| compound | space group | method | remark | B/G | longitudinal acoustic velocity [km/s] | shear sound velocity [km/s] | mean acoustic wave velocity [km/s] | Θ_D [K] | minimum lattice thermal conductivity [W m-1 K-1] |
|---|---|---|---|---|---|---|---|---|---|
| BaCo(CO3)2 | P-1 | r2SCAN+U | - | 2.82 | 5.25 | 2.58 | 2.89 | 372 | 1.1 |
| thulium manganese germanide (TmMnGe) | P-62m | r²SCAN | metallic, and in good metals electrons carry most of the heat | 1.56 | 4.30 | 2.53 | 2.80 | 312 | 0.73 |
| palladium gold silicide (PdAuSi) | F-43m | r²SCAN | metallic, and in good metals electrons carry most of the heat | 4.48 | 4.26 | 1.77 | 2.00 | 234 | 0.67 |
| PdSi3P2 | P1 | r²SCAN | - | 1.51 | 7.35 | 4.36 | 4.83 | 557 | 1.3 |